First-principles data

Within r2SCAN meta-GGA, monoclinic CdC2N2S2 (space group C2/c) is found to have a mean distance from Cd to its 4 nearest neighbours of 2.415 Å.

triclinic Zn3CdGa2N2O4 (space group P1) was studied in HSE06 hybrid DFT, where its mean distance from Cd to its 4 nearest neighbours equals 2.217 Å.

Within HSE06 hybrid DFT, monoclinic MgCdTi2N4 (space group Pc) is found to have a mean distance from Cd to its 4 nearest neighbours of 2.267 Å and a mean distance from Mg to its 4 nearest neighbours of 2.109 Å.